## AlTiCN (R3m)
r2SCAN results
formation energy from the elements: -1.00 eV per atom

## K2PdCl4 (P4/mmm)
PBE results
remark: doubtful: it includes the strain energy of another functional's geometry
formation energy from the elements: -1.41 eV per atom
lab value: formation enthalpy -1095 kJ/mol (298.15 K)